Simulation summary

1. α-quartz SiO2(0001) with a geminal silanol density of 9.7 nm⁻², etch step (*O)2Si(OH)2 + H2O(g) + H2O(g) → (*O)Si(OH)3 + *OH + H2O(g) (H2O breaking the Si-O back bond, with a second H2O as the proton's relay), 1.44 nm² cell: HSE06-D3(BJ)//r2SCAN+rVV10 (remark: r2SCAN+rVV10 missed its lab check on barriers) activation barrier (from the adsorbed state) 2.11 eV, transition-state energy (relative to the separated reactants) 1.03 eV, reverse barrier (from the adsorbed products) 0.68 eV
2. clean silicon (001) 2×1 surface under an equibiaxial in-plane strain of +1.5%, reaction Ge (second layer) + Si (top layer) → Ge (top layer) + Si (second layer) (direct exchange between the top two layers; the two bonded atoms swap places directly, with no adatom or vacancy to help), 2.44 nm² cell: r2SCAN+rVV10 (remark: not checked against measurements; a bare dimer is flat rather than buckled in some state; a higher saddle may lie on the way; on this stretched face a flat dimer may be lower) activation barrier 1.80 eV, reverse barrier 2.11 eV
3. otherwise H-terminated 4H-SiC(000-1) with bilayer steps, reaction SiCl4(g) → SiCl3* + Cl* (dissociative adsorption) at two neighbouring atoms of a step's edge (bare Si and bare Si), 2.62 nm² cell: RPBE//r2SCAN+rVV10 (remark: r2SCAN+rVV10 missed its lab check on barriers; a spin crossing wasn't calculated; its electronic state is in doubt) activation barrier (from the adsorbed state) 0.57 eV, reverse barrier 2.56 eV, overall barrier (largest rise from any state to a later one) 0.76 eV
4. TiN (100), bare, reaction [C6H6N]* + Mo(PhEt)2 → [C6H6N]Mo(PhEt)* + PhEt (Mo(PhEt)2 = bis(ethylbenzene)molybdenum) at a full inhibitor layer of aniline (bound by aniline → C6H6N* + ½ H2; 4.5 per nm²), 1.78 nm² cell: r2SCAN+rVV10 (remark: not checked against measurements; from a constrained structure, not a true saddle) activation barrier (from the adsorbed state) 6.26 eV
5. 2×1-reconstructed Si(100) with both atoms of each dimer terminated by one H apiece, reaction B2H6 → B2H5* + H* (opening one of the surface's Si-Si bonds), 1.18 nm² cell: HSE06-D3(BJ)//r2SCAN+rVV10 (remark: r2SCAN+rVV10 missed its lab check on barriers; a lower path may exist) activation barrier (from the adsorbed state) 3.08 eV, transition-state energy (relative to the separated reactants) 2.82 eV
6. β-Si3N4(0001) with 6.0 OH and 6.0 NH per nm², carrying the product of O-H* + Ru(EtCp)2 → O-Ru(EtCp)* + EtCpH, reaction Ru(EtCp)* + H2 → RuH(EtCp)* + H* (with that H on an atom that held the fragment), 1.50 nm² cell: r2SCAN+rVV10 (remark: not checked against measurements; includes a rearrangement of the surface; the slab has a lower form) activation barrier (from the adsorbed state) 0.98 eV
7. clean Si(001)-2×1, strained by −1.5% in its plane, reaction As (second layer) + Si (top layer) → As (top layer) + Si (second layer) (direct exchange between the top two layers; the two bonded atoms swap places directly, with no adatom or vacancy to help), 2.29 nm² cell: RPBE//r2SCAN+rVV10 (remark: not checked against measurements) activation barrier 0.84 eV, reverse barrier 1.79 eV
8. amorphous WO3 with 4.1 OH per nm² (a model of tungsten's native oxide), carrying the product of O-H* + MoO2Cl2 → O-MoO2Cl* + HCl, reaction MoO2Cl* + H2 → MoHO2* + HCl, 1.46 nm² cell: HSE06-D3(BJ)//r2SCAN+rVV10 (remark: not checked against measurements; a lower path may exist; one patch of a glass that a learned potential made; the precursor's own reaction is doubtful) activation barrier (from the adsorbed state) 1.32 eV, transition-state energy (relative to the separated reactants) 1.27 eV
9. amorphous Y2Si2O7, reaction Si-O + H2O → Si-OH + H-O of one molecule with one Si-O bond, mean over 2 typical bonds: r2SCAN on r2SCAN+rVV10 geometries (remark: barely checked against measurements; a learned potential made the glass; probably about 0.2 eV too low, to judge by coupled cluster on molecules; the search is unsure in glasses with a metal; many such bonds gave no path; the molecule may have easier ways to react; includes the molecule's move from another atom, where it may react more easily; at some sites a higher saddle may lie on the way) activation barrier (from the molecule's lowest state beside the bond) 1.07 eV
10. hydroxylated α-Al2O3(1-102), with 4.1 terminal OH and 4.1 bridging OH per nm², reaction O-H* + SiMe3(NMe2) → O-SiMe3* + HNMe2 (first ligand exchange), 1.22 nm² cell: RPBE//r2SCAN+rVV10 (remark: r2SCAN+rVV10 missed its lab check on barriers; other bonds change too; the saddle may be that of another motion) activation barrier (from the adsorbed state) 0.53 eV, transition-state energy (relative to the separated reactants) 0.67 eV, reverse barrier (from the adsorbed products) 0.73 eV, overall barrier (largest rise from any state to a later one, desorption included) 0.92 eV
11. bare cubic TaN(100), distorted, reaction MoF6 → MoF5* + F*, 1.54 nm² cell: rev-vdW-DF2//r2SCAN+rVV10 (remark: r2SCAN+rVV10 missed its lab check on barriers; a lower path may exist; a structure isn't fully relaxed; its electronic state is in doubt; the ideal slab's distortion is peculiar to this cell) activation barrier (from the adsorbed state) 0.17 eV, transition-state energy (relative to the separated reactants) -4.75 eV
12. amorphous HfO2 with 6.7 OH per nm², reaction C6H12BO3* + H* → C6H13BO3 at a full inhibitor layer of pinacolborane (bound by HBpin + H* → BC6H12O2* + H2; 3.3 per nm²), 1.19 nm² cell: optB88-vdW//r2SCAN+rVV10 (remark: r2SCAN+rVV10 missed its lab check on layers' densities and losses; one patch of a glass that a learned potential made) activation barrier 1.13 eV, reaction energy (to the adsorbed products) 0.73 eV, reaction energy (to the separated products) 2.34 eV, desorption energy of the gaseous product 1.61 eV
13. hydroxylated monoclinic ZrO2 (-111) surface with a bridging OH density of 4.5 nm⁻², reaction BuSH → SBu* + H* (by S-H scission; BuSH = butanethiol), 1.33 nm² cell: HSE06-D3(BJ)//r2SCAN+rVV10 (remark: r2SCAN+rVV10 missed its lab check on barriers; includes a rearrangement of the surface) activation barrier (from the adsorbed state) 0.19 eV
14. otherwise H-covered Ge(001)-2×1, reaction SiH3CH3(g) → SiH2CH3* + H* (dissociative adsorption) at the two atoms of one dimer (bare Ge and bare Ge), 2.56 nm² cell: rev-vdW-DF2//r2SCAN+rVV10 (remark: r2SCAN+rVV10 missed its lab check on barriers) activation barrier (from the adsorbed state) 0.76 eV, transition-state energy (relative to the separated reactants) 0.32 eV, reverse barrier 1.68 eV, overall barrier (largest rise from any state to a later one) 0.76 eV
15. unpassivated (010)-oriented NiSi (Pnma axes, with b the smallest lattice constant), reaction aniline → C6H6N* + H* (by C-H scission), 1.13 nm² cell: rev-vdW-DF2//r2SCAN+rVV10 (remark: r2SCAN+rVV10 missed its lab check on barriers; the slab has a lower form) activation barrier (from the adsorbed state) 1.28 eV, transition-state energy (relative to the separated reactants) -0.64 eV
16. clean antimony-terminated silicon (001) surface, 2×1, reaction N (adatom) + Sb (top layer) → N (top layer) + Sb (adatom) (an adatom's exchange into the top layer), 2.36 nm² cell: HSE06-D3(BJ)//r2SCAN+rVV10 (remark: not checked against measurements) activation barrier (from an intermediate) 0.68 eV, reverse barrier 2.49 eV
17. bare Co(0001), reaction SiMe3* → SiMe2* + Me* (further dissociation; following SiMe3(NMe2) → SiMe3* + NMe2*; the grafted Si is bonded to three Co of the surface), 0.84 nm² cell: r2SCAN+rVV10 (remark: not checked against measurements) activation barrier 0.45 eV, reverse barrier 0.19 eV
18. Pt(111), with a quarter layer of O in fcc hollows (2×2), etch step HBr(g) → Br (on 1 Pt) + H (on 1 O) (HBr splitting its H-Br bond, starting over Pt and O), 1.07 nm² cell: r2SCAN+rVV10 (remark: not checked against measurements; no saddle was found) activation barrier (from the start of the path) 0.00 eV
19. clean In0.25Ga0.75N(10-10), reaction NH3(g) → NH2* + H* (dissociative adsorption; NH2 goes to the Ga atom and H to the N atom) at two bonded surface atoms (bare Ga and bare N), 1.39 nm² cell: HSE06-D3(BJ)//r2SCAN+rVV10 (remark: r2SCAN+rVV10 missed its lab check on barriers; one random arrangement of the alloy) activation barrier (from the adsorbed state) 0.84 eV, transition-state energy (relative to the separated reactants) -0.76 eV, reverse barrier 1.28 eV
20. otherwise unpassivated InP(110) surface, reaction C2H5* → H* + C2H4(g) (β-hydride elimination; the group's β H atom goes to a surface P atom that is bonded to its site) at two bonded surface atoms (In-C2H5 and bare P), 1.47 nm² cell: r2SCAN+rVV10 (remark: not checked against measurements; the reference surface relaxed to a lower form) activation barrier 1.03 eV, reverse barrier (from the adsorbed products) 0.54 eV
21. Cu2O(100) with 5.6 bridging OH per nm² (a model of copper's native oxide), reaction O-H* + RuCp2 → O-Ru(C5H5)* + CpH (RuCp2 = bis(cyclopentadienyl)ruthenium), 1.43 nm² cell: optB88-vdW//r2SCAN+rVV10 (remark: r2SCAN+rVV10 missed its lab check on barriers) activation barrier (from the adsorbed state) 2.01 eV, transition-state energy (relative to the separated reactants) 1.15 eV
22. organosilicate glass (SiCOH) with CH2 as a quarter of its bridges (modelled as Si32C16O48H32), reaction Si-C + H2O → Si-OH + H-C of one molecule with one Si-C bond, at the bond with the lowest transition state found: r2SCAN+rVV10 (remark: barely checked against measurements; the glass is a bond-switching model; probably about 0.2 eV too low, to judge by coupled cluster on molecules) activation barrier (from the molecule's lowest state beside the bond) 1.99 eV
23. hydrogen-free silicon oxycarbide glass with 9 atomic percent carbon (simulated as Si42C10O64), reaction Si-O + HCl → Si-Cl + H-O of one molecule with one Si-O bond, at the bond with the lowest transition state found: rev-vdW-DF2 on r2SCAN+rVV10 geometries (remark: barely checked against measurements; the glass is a bond-switching model; probably about 0.2 eV too low, to judge by coupled cluster on molecules) activation barrier (from the molecule's lowest state beside the bond) 0.62 eV